DFT results

* cubic IrP3(110) covered by orthorhombic RuB2(110): r2SCAN+rVV10 with HSE06 band edges (remark: this method failed a lab check: a barrier's change between two metals on one substrate) electron barrier 1.09 eV, hole barrier -0.397 eV
* film of Pd2Si on GaSb(110): r2SCAN with HSE06 band edges (remark: this method failed a lab check: a barrier's change between two contacts on one III–V crystal; this method failed a lab check: a barrier's change between two nitrides or other such compounds on Si or Ge) electron barrier 0.347 eV, hole barrier 0.190 eV
* film of Sc3Si5 on GaAs(001): r2SCAN with HSE06 band edges (remark: this method failed a lab check: a barrier's change between two contacts on one III–V crystal; this method failed a lab check: a barrier's change between two nitrides or other such compounds on Si or Ge) electron barrier 0.352 eV, hole barrier 0.874 eV
* Pm-3m YPt3(100) on P4mm BaTiO3(100): r2SCAN+rVV10 with HSE06 band edges (remark: this method failed a lab check: a barrier's change between two metals on one substrate) electron barrier 0.355 eV, hole barrier 2.93 eV